Relaxed structures from a DFT study of IrH(PF3)4 adsorbed on Ir(111) precovered with 1.9 PF3 per nm²

They can include metastable forms and reference structures, such as a clean host or a free molecule. Learned potentials proposed many of the starting structures, and made any amorphous part.

A slab (F21HIr151P7), relaxed in rev-vdW-DF2 with the first 100 atoms held:
180
Lattice="13.643 0 0 -6.8215 11.8152 0 0 0 32.5" pbc="T T F"
Ir 1.364 0.788 6
Ir 4.093 0.788 6
Ir 6.821 0.788 6
Ir 9.55 0.788 6
Ir 12.279 0.788 6
Ir 0 3.151 6
Ir 2.729 3.151 6
Ir 5.457 3.151 6
Ir 8.186 3.151 6
Ir 10.914 3.151 6
Ir -1.364 5.514 6
Ir 1.364 5.514 6
Ir 4.093 5.514 6
Ir 6.822 5.514 6
Ir 9.55 5.514 6
Ir -2.729 7.877 6
Ir 0 7.877 6
Ir 2.729 7.877 6
Ir 5.457 7.877 6
Ir 8.186 7.877 6
Ir -4.093 10.24 6
Ir -1.364 10.24 6
Ir 1.364 10.24 6
Ir 4.093 10.24 6
Ir 6.822 10.24 6
Ir 0 0 8.228
Ir 2.729 0 8.228
Ir 5.457 0 8.228
Ir 8.186 0 8.228
Ir 10.914 0 8.228
Ir -1.364 2.363 8.228
Ir 1.364 2.363 8.228
Ir 4.093 2.363 8.228
Ir 6.822 2.363 8.228
Ir 9.55 2.363 8.228
Ir -2.729 4.726 8.228
Ir 0 4.726 8.228
Ir 2.729 4.726 8.228
Ir 5.457 4.726 8.228
Ir 8.186 4.726 8.228
Ir -4.093 7.089 8.228
Ir -1.364 7.089 8.228
Ir 1.364 7.089 8.228
Ir 4.093 7.089 8.228
Ir 6.821 7.089 8.228
Ir -5.457 9.452 8.228
Ir -2.729 9.452 8.228
Ir 0 9.452 8.228
Ir 2.729 9.452 8.228
Ir 5.457 9.452 8.228
Ir 0 1.575 10.456
Ir 2.729 1.575 10.456
Ir 5.457 1.575 10.456
Ir 8.186 1.575 10.456
Ir 10.914 1.575 10.456
Ir -1.364 3.938 10.456
Ir 1.364 3.938 10.456
Ir 4.093 3.938 10.456
Ir 6.822 3.938 10.456
Ir 9.55 3.938 10.456
Ir -2.729 6.301 10.456
Ir 0 6.301 10.456
Ir 2.729 6.301 10.456
Ir 5.457 6.301 10.456
Ir 8.186 6.301 10.456
Ir -4.093 8.665 10.456
Ir -1.364 8.665 10.456
Ir 1.364 8.665 10.456
Ir 4.093 8.665 10.456
Ir 6.821 8.665 10.456
Ir -5.457 11.027 10.456
Ir -2.729 11.027 10.456
Ir 0 11.027 10.456
Ir 2.729 11.027 10.456
Ir 5.457 11.027 10.456
Ir 1.364 0.788 12.684
Ir 4.093 0.788 12.684
Ir 6.821 0.788 12.684
Ir 9.55 0.788 12.684
Ir 12.279 0.788 12.684
Ir 0 3.151 12.684
Ir 2.729 3.151 12.684
Ir 5.457 3.151 12.684
Ir 8.186 3.151 12.684
Ir 10.914 3.151 12.684
Ir -1.364 5.514 12.684
Ir 1.364 5.514 12.684
Ir 4.093 5.514 12.684
Ir 6.822 5.514 12.684
Ir 9.55 5.514 12.684
Ir -2.729 7.877 12.684
Ir 0 7.877 12.684
Ir 2.729 7.877 12.684
Ir 5.457 7.877 12.684
Ir 8.186 7.877 12.684
Ir -4.093 10.24 12.684
Ir -1.364 10.24 12.684
Ir 1.364 10.24 12.684
Ir 4.093 10.24 12.684
Ir 6.822 10.24 12.684
Ir 5.467 0.001 14.894
Ir 8.189 0.011 14.918
Ir 1.366 2.362 14.892
Ir 4.099 2.364 14.899
Ir 6.837 2.357 14.917
Ir 9.539 2.358 14.915
Ir 12.275 2.361 14.897
Ir 0.002 4.726 14.895
Ir 2.735 4.727 14.899
Ir 5.465 4.729 14.903
Ir 8.188 4.733 14.911
Ir 10.909 4.726 14.903
Ir -1.366 7.088 14.899
Ir 1.372 7.091 14.895
Ir 4.097 7.104 14.914
Ir 6.83 7.083 14.914
Ir 9.538 7.079 14.911
Ir -2.727 9.449 14.899
Ir 2.742 9.448 14.921
Ir 5.448 9.443 14.915
Ir 8.184 9.444 14.901
Ir 0.008 9.455 14.906
Ir -4.089 11.813 14.895
Ir 4.091 11.81 14.895
Ir 6.822 11.81 14.899
Ir 0.005 1.58 17.081
Ir 2.727 1.574 17.079
Ir 5.433 1.569 17.08
Ir 10.939 1.575 17.076
Ir -1.355 3.937 17.077
Ir 1.363 3.933 17.081
Ir 4.085 3.934 17.081
Ir 6.796 3.941 17.073
Ir 9.578 3.942 17.076
Ir -2.705 6.301 17.08
Ir -0.002 6.301 17.081
Ir 2.71 6.277 17.077
Ir 5.444 6.279 17.074
Ir -4.079 8.689 17.076
Ir -1.363 8.662 17.085
Ir 1.341 8.655 17.082
Ir 6.841 8.686 17.073
Ir -5.451 11.032 17.08
Ir -2.729 11.031 17.084
Ir -0.02 11.008 17.078
Ir 2.735 11.035 17.075
Ir 5.471 11.047 17.08
Ir 8.184 1.573 17.301
Ir 8.188 6.305 17.306
Ir 4.088 8.666 17.297
P 8.195 1.576 19.46
P 8.194 6.298 19.465
P 4.098 8.665 19.456
H 1.319 2.351 19.855
F 7.646 0.325 20.233
F 9.559 1.732 20.223
F 7.384 2.684 20.228
F 9.14 5.3 20.228
F 6.863 5.972 20.234
F 3.521 7.424 20.229
F 8.584 7.608 20.237
F 5.467 8.784 20.221
F 3.318 9.79 20.227
F -1.379 3.926 20.427
F 4.039 3.906 20.438
F -5.556 11.035 20.427
F 12.726 0.135 20.495
F 4.37 1.563 20.486
F 0.479 5.391 20.502
P 0.465 0.311 21.239
P 3.511 2.653 21.239
P -0.037 4.097 21.241
Ir 1.32 2.35 21.503
F 4.422 2.807 22.52
F -0.64 4.797 22.522
F 6.961 11.26 22.518
P 1.325 2.349 23.758
F 2.196 1.284 24.513
F -0.03 2.129 24.517
F 1.815 3.634 24.514

A slab (F21HIr151P7), relaxed in rev-vdW-DF2 with the first 100 atoms held:
180
Lattice="13.643 0 0 -6.8215 11.8152 0 0 0 32.5" pbc="T T F"
Ir 1.364 0.788 6
Ir 4.093 0.788 6
Ir 6.821 0.788 6
Ir 9.55 0.788 6
Ir 12.279 0.788 6
Ir 0 3.151 6
Ir 2.729 3.151 6
Ir 5.457 3.151 6
Ir 8.186 3.151 6
Ir 10.914 3.151 6
Ir -1.364 5.514 6
Ir 1.364 5.514 6
Ir 4.093 5.514 6
Ir 6.822 5.514 6
Ir 9.55 5.514 6
Ir -2.729 7.877 6
Ir 0 7.877 6
Ir 2.729 7.877 6
Ir 5.457 7.877 6
Ir 8.186 7.877 6
Ir -4.093 10.24 6
Ir -1.364 10.24 6
Ir 1.364 10.24 6
Ir 4.093 10.24 6
Ir 6.822 10.24 6
Ir 0 0 8.228
Ir 2.729 0 8.228
Ir 5.457 0 8.228
Ir 8.186 0 8.228
Ir 10.914 0 8.228
Ir -1.364 2.363 8.228
Ir 1.364 2.363 8.228
Ir 4.093 2.363 8.228
Ir 6.822 2.363 8.228
Ir 9.55 2.363 8.228
Ir -2.729 4.726 8.228
Ir 0 4.726 8.228
Ir 2.729 4.726 8.228
Ir 5.457 4.726 8.228
Ir 8.186 4.726 8.228
Ir -4.093 7.089 8.228
Ir -1.364 7.089 8.228
Ir 1.364 7.089 8.228
Ir 4.093 7.089 8.228
Ir 6.821 7.089 8.228
Ir -5.457 9.452 8.228
Ir -2.729 9.452 8.228
Ir 0 9.452 8.228
Ir 2.729 9.452 8.228
Ir 5.457 9.452 8.228
Ir 0 1.575 10.456
Ir 2.729 1.575 10.456
Ir 5.457 1.575 10.456
Ir 8.186 1.575 10.456
Ir 10.914 1.575 10.456
Ir -1.364 3.938 10.456
Ir 1.364 3.938 10.456
Ir 4.093 3.938 10.456
Ir 6.822 3.938 10.456
Ir 9.55 3.938 10.456
Ir -2.729 6.301 10.456
Ir 0 6.301 10.456
Ir 2.729 6.301 10.456
Ir 5.457 6.301 10.456
Ir 8.186 6.301 10.456
Ir -4.093 8.665 10.456
Ir -1.364 8.665 10.456
Ir 1.364 8.665 10.456
Ir 4.093 8.665 10.456
Ir 6.821 8.665 10.456
Ir -5.457 11.027 10.456
Ir -2.729 11.027 10.456
Ir 0 11.027 10.456
Ir 2.729 11.027 10.456
Ir 5.457 11.027 10.456
Ir 1.364 0.788 12.684
Ir 4.093 0.788 12.684
Ir 6.821 0.788 12.684
Ir 9.55 0.788 12.684
Ir 12.279 0.788 12.684
Ir 0 3.151 12.684
Ir 2.729 3.151 12.684
Ir 5.457 3.151 12.684
Ir 8.186 3.151 12.684
Ir 10.914 3.151 12.684
Ir -1.364 5.514 12.684
Ir 1.364 5.514 12.684
Ir 4.093 5.514 12.684
Ir 6.822 5.514 12.684
Ir 9.55 5.514 12.684
Ir -2.729 7.877 12.684
Ir 0 7.877 12.684
Ir 2.729 7.877 12.684
Ir 5.457 7.877 12.684
Ir 8.186 7.877 12.684
Ir -4.093 10.24 12.684
Ir -1.364 10.24 12.684
Ir 1.364 10.24 12.684
Ir 4.093 10.24 12.684
Ir 6.822 10.24 12.684
Ir 0.003 0.011 14.887
Ir 2.727 0 14.896
Ir 8.185 0.008 14.889
Ir 10.916 0.001 14.916
Ir 9.567 2.35 14.905
Ir 1.364 2.376 14.906
Ir 4.093 2.368 14.884
Ir 6.824 2.374 14.91
Ir 12.269 2.351 14.906
Ir -2.724 4.722 14.898
Ir 0.021 4.721 14.921
Ir 2.72 4.732 14.926
Ir 5.462 4.721 14.91
Ir 8.176 4.715 14.908
Ir -4.088 7.087 14.886
Ir -1.355 7.098 14.91
Ir 1.374 7.094 14.896
Ir 4.088 7.099 14.907
Ir 6.814 7.093 14.889
Ir -2.716 9.445 14.901
Ir -0.009 9.44 14.919
Ir 2.746 9.447 14.931
Ir 5.434 9.447 14.93
Ir 8.179 9.456 14.892
Ir -1.357 11.811 14.892
Ir 5.497 6.285 17.045
Ir 0.005 1.557 17.063
Ir 2.747 1.556 17.067
Ir 5.443 1.557 17.076
Ir 8.183 1.561 17.065
Ir 4.098 3.915 17.057
Ir 9.564 3.946 17.057
Ir -1.373 3.952 17.061
Ir -2.735 6.29 17.066
Ir -0.003 6.3 17.072
Ir 2.745 6.325 17.143
Ir 8.207 6.317 17.067
Ir -4.126 8.665 17.059
Ir 1.353 8.67 17.079
Ir 6.852 8.661 17.113
Ir -5.45 11.036 17.063
Ir -2.739 11.044 17.071
Ir -0.004 11.05 17.064
Ir 2.664 11.028 17.101
Ir 5.508 11.041 17.094
Ir 1.372 3.932 17.3
Ir 6.817 3.94 17.292
Ir -1.387 8.663 17.298
Ir 10.907 1.598 17.379
Ir 4.075 8.667 17.489
H 5.585 8.679 18.393
P 3.382 7.324 19.259
Ir 4.099 11.253 19.281
P 1.455 3.722 19.456
P 6.81 3.97 19.453
P -1.58 8.655 19.453
P 11.067 1.876 19.643
F 10.996 3.521 19.691
F 4.405 6.23 19.808
F 2.023 6.909 19.994
F 1.423 2.28 20.072
F -2.966 8.274 20.089
F 7.819 3.06 20.227
F 5.507 3.556 20.218
F 2.711 4.227 20.24
F 7.11 5.319 20.194
F -1.339 9.988 20.243
F 0.341 4.397 20.322
F -0.679 7.697 20.3
F 12.473 1.9 20.382
F 7.972 0.206 20.497
F 3.738 8.302 20.495
F 1.482 9.693 20.465
F -6.494 11.433 20.477
P 2.345 11.002 20.597
P 5.724 10.809 20.705
F 10.076 1.856 20.895
F 6.19 9.319 20.877
F 2.518 10.995 22.157
F 5.548 11.174 22.222

A slab (F21HIr151P7), relaxed in rev-vdW-DF2 with the first 100 atoms held:
180
Lattice="13.643 0 0 -6.8215 11.8152 0 0 0 32.5" pbc="T T F"
Ir 1.364 0.788 6
Ir 4.093 0.788 6
Ir 6.821 0.788 6
Ir 9.55 0.788 6
Ir 12.279 0.788 6
Ir 0 3.151 6
Ir 2.729 3.151 6
Ir 5.457 3.151 6
Ir 8.186 3.151 6
Ir 10.914 3.151 6
Ir -1.364 5.514 6
Ir 1.364 5.514 6
Ir 4.093 5.514 6
Ir 6.822 5.514 6
Ir 9.55 5.514 6
Ir -2.729 7.877 6
Ir 0 7.877 6
Ir 2.729 7.877 6
Ir 5.457 7.877 6
Ir 8.186 7.877 6
Ir -4.093 10.24 6
Ir -1.364 10.24 6
Ir 1.364 10.24 6
Ir 4.093 10.24 6
Ir 6.822 10.24 6
Ir 0 0 8.228
Ir 2.729 0 8.228
Ir 5.457 0 8.228
Ir 8.186 0 8.228
Ir 10.914 0 8.228
Ir -1.364 2.363 8.228
Ir 1.364 2.363 8.228
Ir 4.093 2.363 8.228
Ir 6.822 2.363 8.228
Ir 9.55 2.363 8.228
Ir -2.729 4.726 8.228
Ir 0 4.726 8.228
Ir 2.729 4.726 8.228
Ir 5.457 4.726 8.228
Ir 8.186 4.726 8.228
Ir -4.093 7.089 8.228
Ir -1.364 7.089 8.228
Ir 1.364 7.089 8.228
Ir 4.093 7.089 8.228
Ir 6.821 7.089 8.228
Ir -5.457 9.452 8.228
Ir -2.729 9.452 8.228
Ir 0 9.452 8.228
Ir 2.729 9.452 8.228
Ir 5.457 9.452 8.228
Ir 0 1.575 10.456
Ir 2.729 1.575 10.456
Ir 5.457 1.575 10.456
Ir 8.186 1.575 10.456
Ir 10.914 1.575 10.456
Ir -1.364 3.938 10.456
Ir 1.364 3.938 10.456
Ir 4.093 3.938 10.456
Ir 6.822 3.938 10.456
Ir 9.55 3.938 10.456
Ir -2.729 6.301 10.456
Ir 0 6.301 10.456
Ir 2.729 6.301 10.456
Ir 5.457 6.301 10.456
Ir 8.186 6.301 10.456
Ir -4.093 8.665 10.456
Ir -1.364 8.665 10.456
Ir 1.364 8.665 10.456
Ir 4.093 8.665 10.456
Ir 6.821 8.665 10.456
Ir -5.457 11.027 10.456
Ir -2.729 11.027 10.456
Ir 0 11.027 10.456
Ir 2.729 11.027 10.456
Ir 5.457 11.027 10.456
Ir 1.364 0.788 12.684
Ir 4.093 0.788 12.684
Ir 6.821 0.788 12.684
Ir 9.55 0.788 12.684
Ir 12.279 0.788 12.684
Ir 0 3.151 12.684
Ir 2.729 3.151 12.684
Ir 5.457 3.151 12.684
Ir 8.186 3.151 12.684
Ir 10.914 3.151 12.684
Ir -1.364 5.514 12.684
Ir 1.364 5.514 12.684
Ir 4.093 5.514 12.684
Ir 6.822 5.514 12.684
Ir 9.55 5.514 12.684
Ir -2.729 7.877 12.684
Ir 0 7.877 12.684
Ir 2.729 7.877 12.684
Ir 5.457 7.877 12.684
Ir 8.186 7.877 12.684
Ir -4.093 10.24 12.684
Ir -1.364 10.24 12.684
Ir 1.364 10.24 12.684
Ir 4.093 10.24 12.684
Ir 6.822 10.24 12.684
Ir 10.912 0.012 14.917
Ir 13.641 -0.001 14.9
Ir 1.363 2.36 14.901
Ir 4.097 2.36 14.9
Ir 6.828 2.355 14.898
Ir 9.561 2.353 14.918
Ir 12.267 2.356 14.911
Ir -2.728 4.723 14.899
Ir -0.002 4.722 14.899
Ir 2.731 4.724 14.897
Ir 5.461 4.724 14.896
Ir 8.191 4.725 14.902
Ir -4.089 7.103 14.911
Ir -1.367 7.093 14.9
Ir 1.363 7.092 14.896
Ir 4.096 7.088 14.894
Ir 6.829 7.091 14.895
Ir -5.443 9.444 14.911
Ir -2.733 9.447 14.914
Ir -0.002 9.464 14.912
Ir 2.727 9.458 14.9
Ir 5.46 9.456 14.903
Ir -4.086 11.807 14.899
Ir -1.351 11.804 14.918
Ir 1.358 11.809 14.917
Ir 0.023 1.576 17.077
Ir 2.727 1.581 17.079
Ir 5.45 1.598 17.079
Ir 8.171 1.597 17.076
Ir 1.368 3.941 17.081
Ir 4.093 3.944 17.096
Ir 6.816 3.941 17.078
Ir -1.352 3.962 17.079
Ir 9.543 3.959 17.079
Ir -2.718 6.286 17.083
Ir 0.007 6.297 17.081
Ir 2.729 6.298 17.075
Ir 5.456 6.302 17.081
Ir 8.169 6.282 17.075
Ir -1.357 8.637 17.073
Ir 1.38 8.642 17.074
Ir 4.098 8.657 17.08
Ir 6.798 8.657 17.078
Ir -2.745 11.047 17.076
Ir 2.739 11 17.079
Ir 5.469 11.011 17.078
Ir -5.464 11.051 17.074
Ir 10.917 1.578 17.295
Ir -4.099 8.666 17.301
Ir -0.001 11.027 17.299
P 10.946 1.59 19.455
P -4.125 8.678 19.459
P -0.001 10.943 19.457
H 4.206 4.391 19.819
F 10.912 0.226 20.232
F 12.165 2.239 20.203
F 9.796 2.325 20.234
F 8.75 7.544 20.226
F -2.765 8.595 20.243
F 0.161 9.555 20.176
F -4.738 9.913 20.213
F -1.26 11.455 20.245
F 1.1 11.726 20.258
F 2.949 1.522 20.418
F 6.701 2.531 20.42
F 1.302 3.222 20.419
F 2.339 6.924 20.41
F 7.33 4.809 20.494
F 4.628 7.526 20.48
P 2.621 2.853 21.2
P 6.334 3.834 21.231
P 3.639 6.542 21.218
Ir 4.196 4.401 21.474
F 1.954 2.203 22.475
F 7.207 3.553 22.516
F 3.371 7.419 22.504
P 4.178 4.395 23.727
F 4.521 3.062 24.481
F 2.847 4.755 24.474
F 5.15 5.359 24.494

A slab (F21HIr151P7), relaxed in rev-vdW-DF2 with the first 100 atoms held:
180
Lattice="13.643 0 0 -6.8215 11.8152 0 0 0 32.5" pbc="T T F"
Ir 1.364 0.788 6
Ir 4.093 0.788 6
Ir 6.821 0.788 6
Ir 9.55 0.788 6
Ir 12.279 0.788 6
Ir 0 3.151 6
Ir 2.729 3.151 6
Ir 5.457 3.151 6
Ir 8.186 3.151 6
Ir 10.914 3.151 6
Ir -1.364 5.514 6
Ir 1.364 5.514 6
Ir 4.093 5.514 6
Ir 6.822 5.514 6
Ir 9.55 5.514 6
Ir -2.729 7.877 6
Ir 0 7.877 6
Ir 2.729 7.877 6
Ir 5.457 7.877 6
Ir 8.186 7.877 6
Ir -4.093 10.24 6
Ir -1.364 10.24 6
Ir 1.364 10.24 6
Ir 4.093 10.24 6
Ir 6.822 10.24 6
Ir 0 0 8.228
Ir 2.729 0 8.228
Ir 5.457 0 8.228
Ir 8.186 0 8.228
Ir 10.914 0 8.228
Ir -1.364 2.363 8.228
Ir 1.364 2.363 8.228
Ir 4.093 2.363 8.228
Ir 6.822 2.363 8.228
Ir 9.55 2.363 8.228
Ir -2.729 4.726 8.228
Ir 0 4.726 8.228
Ir 2.729 4.726 8.228
Ir 5.457 4.726 8.228
Ir 8.186 4.726 8.228
Ir -4.093 7.089 8.228
Ir -1.364 7.089 8.228
Ir 1.364 7.089 8.228
Ir 4.093 7.089 8.228
Ir 6.821 7.089 8.228
Ir -5.457 9.452 8.228
Ir -2.729 9.452 8.228
Ir 0 9.452 8.228
Ir 2.729 9.452 8.228
Ir 5.457 9.452 8.228
Ir 0 1.575 10.456
Ir 2.729 1.575 10.456
Ir 5.457 1.575 10.456
Ir 8.186 1.575 10.456
Ir 10.914 1.575 10.456
Ir -1.364 3.938 10.456
Ir 1.364 3.938 10.456
Ir 4.093 3.938 10.456
Ir 6.822 3.938 10.456
Ir 9.55 3.938 10.456
Ir -2.729 6.301 10.456
Ir 0 6.301 10.456
Ir 2.729 6.301 10.456
Ir 5.457 6.301 10.456
Ir 8.186 6.301 10.456
Ir -4.093 8.665 10.456
Ir -1.364 8.665 10.456
Ir 1.364 8.665 10.456
Ir 4.093 8.665 10.456
Ir 6.821 8.665 10.456
Ir -5.457 11.027 10.456
Ir -2.729 11.027 10.456
Ir 0 11.027 10.456
Ir 2.729 11.027 10.456
Ir 5.457 11.027 10.456
Ir 1.364 0.788 12.684
Ir 4.093 0.788 12.684
Ir 6.821 0.788 12.684
Ir 9.55 0.788 12.684
Ir 12.279 0.788 12.684
Ir 0 3.151 12.684
Ir 2.729 3.151 12.684
Ir 5.457 3.151 12.684
Ir 8.186 3.151 12.684
Ir 10.914 3.151 12.684
Ir -1.364 5.514 12.684
Ir 1.364 5.514 12.684
Ir 4.093 5.514 12.684
Ir 6.822 5.514 12.684
Ir 9.55 5.514 12.684
Ir -2.729 7.877 12.684
Ir 0 7.877 12.684
Ir 2.729 7.877 12.684
Ir 5.457 7.877 12.684
Ir 8.186 7.877 12.684
Ir -4.093 10.24 12.684
Ir -1.364 10.24 12.684
Ir 1.364 10.24 12.684
Ir 4.093 10.24 12.684
Ir 6.822 10.24 12.684
Ir 2.732 -0.001 14.897
Ir 5.467 0.001 14.894
Ir 8.189 0.01 14.917
Ir 1.367 2.361 14.894
Ir 4.098 2.362 14.902
Ir 6.837 2.356 14.918
Ir 9.539 2.358 14.914
Ir 12.275 2.362 14.897
Ir 0.001 4.726 14.895
Ir 2.735 4.727 14.899
Ir 5.465 4.728 14.903
Ir 8.188 4.732 14.911
Ir 10.909 4.726 14.903
Ir -1.366 7.088 14.898
Ir 1.371 7.091 14.895
Ir 4.097 7.103 14.914
Ir 6.83 7.083 14.914
Ir 9.538 7.078 14.912
Ir -2.728 9.448 14.898
Ir 2.742 9.447 14.921
Ir 5.449 9.442 14.914
Ir 8.184 9.444 14.901
Ir 0.008 9.455 14.906
Ir 4.091 11.81 14.896
Ir 6.822 11.81 14.898
Ir 0.004 1.579 17.076
Ir 2.724 1.574 17.096
Ir 5.433 1.568 17.08
Ir 10.938 1.574 17.075
Ir -1.355 3.939 17.078
Ir 1.36 3.934 17.079
Ir 4.085 3.933 17.081
Ir 6.797 3.94 17.074
Ir 9.579 3.943 17.075
Ir -2.705 6.301 17.08
Ir -0.002 6.3 17.082
Ir 2.711 6.279 17.075
Ir 5.443 6.278 17.073
Ir -4.08 8.688 17.075
Ir -1.363 8.662 17.084
Ir 1.342 8.655 17.082
Ir 6.842 8.686 17.073
Ir -5.453 11.031 17.081
Ir -2.729 11.029 17.079
Ir -0.019 11.008 17.079
Ir 2.735 11.034 17.074
Ir 5.472 11.047 17.08
Ir 8.185 1.573 17.299
Ir 8.187 6.304 17.306
Ir 4.089 8.665 17.298
P 8.227 1.576 19.458
P 8.181 6.275 19.464
P 4.11 8.662 19.456
H 2.251 1.509 19.82
F 7.982 0.234 20.234
F 9.537 2.023 20.201
F 7.209 2.481 20.243
F 9.103 5.252 20.221
F 6.841 5.96 20.223
F 3.445 7.468 20.231
F 5.487 8.676 20.214
F 3.421 9.843 20.231
F 8.588 7.569 20.252
F -0.861 2.051 20.426
F 4.235 3.934 20.39
F 1.979 4.65 20.427
F 5.036 0.1 20.451
F -3.562 10.356 20.503
F 6.456 11.553 20.485
P 0.071 1.062 21.225
P 2.909 3.631 21.191
P -3.129 11.678 21.245
Ir 2.236 1.528 21.475
F 12.816 0.9 22.515
F 3.211 4.516 22.464
F -2.51 11.018 22.539
P 2.234 1.562 23.727
F 1.806 0.266 24.502
F 3.578 1.856 24.48
F 1.316 2.596 24.469

A slab (F21HIr151P7), relaxed in rev-vdW-DF2 with the first 100 atoms held:
180
Lattice="13.643 0 0 -6.8215 11.8152 0 0 0 32.5" pbc="T T F"
Ir 1.364 0.788 6
Ir 4.093 0.788 6
Ir 6.821 0.788 6
Ir 9.55 0.788 6
Ir 12.279 0.788 6
Ir 0 3.151 6
Ir 2.729 3.151 6
Ir 5.457 3.151 6
Ir 8.186 3.151 6
Ir 10.914 3.151 6
Ir -1.364 5.514 6
Ir 1.364 5.514 6
Ir 4.093 5.514 6
Ir 6.822 5.514 6
Ir 9.55 5.514 6
Ir -2.729 7.877 6
Ir 0 7.877 6
Ir 2.729 7.877 6
Ir 5.457 7.877 6
Ir 8.186 7.877 6
Ir -4.093 10.24 6
Ir -1.364 10.24 6
Ir 1.364 10.24 6
Ir 4.093 10.24 6
Ir 6.822 10.24 6
Ir 0 0 8.228
Ir 2.729 0 8.228
Ir 5.457 0 8.228
Ir 8.186 0 8.228
Ir 10.914 0 8.228
Ir -1.364 2.363 8.228
Ir 1.364 2.363 8.228
Ir 4.093 2.363 8.228
Ir 6.822 2.363 8.228
Ir 9.55 2.363 8.228
Ir -2.729 4.726 8.228
Ir 0 4.726 8.228
Ir 2.729 4.726 8.228
Ir 5.457 4.726 8.228
Ir 8.186 4.726 8.228
Ir -4.093 7.089 8.228
Ir -1.364 7.089 8.228
Ir 1.364 7.089 8.228
Ir 4.093 7.089 8.228
Ir 6.821 7.089 8.228
Ir -5.457 9.452 8.228
Ir -2.729 9.452 8.228
Ir 0 9.452 8.228
Ir 2.729 9.452 8.228
Ir 5.457 9.452 8.228
Ir 0 1.575 10.456
Ir 2.729 1.575 10.456
Ir 5.457 1.575 10.456
Ir 8.186 1.575 10.456
Ir 10.914 1.575 10.456
Ir -1.364 3.938 10.456
Ir 1.364 3.938 10.456
Ir 4.093 3.938 10.456
Ir 6.822 3.938 10.456
Ir 9.55 3.938 10.456
Ir -2.729 6.301 10.456
Ir 0 6.301 10.456
Ir 2.729 6.301 10.456
Ir 5.457 6.301 10.456
Ir 8.186 6.301 10.456
Ir -4.093 8.665 10.456
Ir -1.364 8.665 10.456
Ir 1.364 8.665 10.456
Ir 4.093 8.665 10.456
Ir 6.821 8.665 10.456
Ir -5.457 11.027 10.456
Ir -2.729 11.027 10.456
Ir 0 11.027 10.456
Ir 2.729 11.027 10.456
Ir 5.457 11.027 10.456
Ir 1.364 0.788 12.684
Ir 4.093 0.788 12.684
Ir 6.821 0.788 12.684
Ir 9.55 0.788 12.684
Ir 12.279 0.788 12.684
Ir 0 3.151 12.684
Ir 2.729 3.151 12.684
Ir 5.457 3.151 12.684
Ir 8.186 3.151 12.684
Ir 10.914 3.151 12.684
Ir -1.364 5.514 12.684
Ir 1.364 5.514 12.684
Ir 4.093 5.514 12.684
Ir 6.822 5.514 12.684
Ir 9.55 5.514 12.684
Ir -2.729 7.877 12.684
Ir 0 7.877 12.684
Ir 2.729 7.877 12.684
Ir 5.457 7.877 12.684
Ir 8.186 7.877 12.684
Ir -4.093 10.24 12.684
Ir -1.364 10.24 12.684
Ir 1.364 10.24 12.684
Ir 4.093 10.24 12.684
Ir 6.822 10.24 12.684
Ir 0.008 0.002 14.895
Ir 2.732 0.013 14.91
Ir 5.454 0.005 14.9
Ir 8.186 0.002 14.897
Ir -1.362 2.366 14.904
Ir 1.379 2.356 14.911
Ir 4.088 2.357 14.916
Ir 6.819 2.377 14.916
Ir 9.548 2.368 14.899
Ir -2.73 4.738 14.916
Ir -0.002 4.724 14.9
Ir 2.735 4.718 14.899
Ir 5.471 4.715 14.917
Ir 8.181 4.721 14.915
Ir -4.082 7.079 14.917
Ir -1.376 7.081 14.911
Ir 1.363 7.085 14.9
Ir 4.097 7.083 14.897
Ir 6.829 7.082 14.898
Ir -2.727 9.449 14.9
Ir -0.001 9.448 14.898
Ir -5.453 9.45 14.903
Ir 2.73 9.451 14.895
Ir 5.463 9.45 14.894
Ir 4.095 11.813 14.897
Ir -0.024 1.569 17.075
Ir 5.466 1.551 17.077
Ir 8.198 1.552 17.075
Ir 10.918 1.567 17.08
Ir -1.355 3.922 17.08
Ir 9.56 3.911 17.077
Ir 1.359 3.959 17.076
Ir 4.079 3.958 17.075
Ir 0.025 6.302 17.075
Ir 2.727 6.307 17.079
Ir 5.45 6.324 17.078
Ir 8.175 6.325 17.077
Ir -4.1 8.686 17.077
Ir -1.352 8.686 17.081
Ir 1.369 8.665 17.081
Ir 4.094 8.666 17.076
Ir 6.815 8.668 17.083
Ir -5.474 11.007 17.078
Ir -2.717 11.012 17.08
Ir 0.006 11.022 17.077
Ir 2.728 11.02 17.089
Ir 5.456 11.024 17.08
Ir 2.723 1.575 17.305
Ir 6.824 3.94 17.305
Ir -2.724 6.304 17.297
P 2.675 1.556 19.463
P 6.851 3.954 19.463
P -2.703 6.305 19.456
H 2.564 10.247 19.838
F 1.52 0.787 20.198
F 2.563 2.917 20.238
F 7.859 3.028 20.232
F 10.371 5.059 20.228
F 7.167 5.297 20.217
F -1.333 6.429 20.213
F -3.488 7.423 20.231
F 3.885 0.943 20.255
F 5.547 3.565 20.252
F 6.802 0.169 20.417
F 10.536 1.348 20.438
F 5.425 11.528 20.435
F 2.269 7.102 20.478
F 4.536 7.783 20.451
F -0.547 9.682 20.54
P 10.913 0.028 21.216
P 3.209 8.118 21.236
P 0.413 10.716 21.249
Ir 2.573 10.239 21.49
F 11.556 0.698 22.494
F 3.486 7.247 22.524
F -0.462 10.982 22.537
P 2.59 10.248 23.743
F 1.652 9.253 24.512
F 3.933 9.935 24.491
F 2.202 11.569 24.496
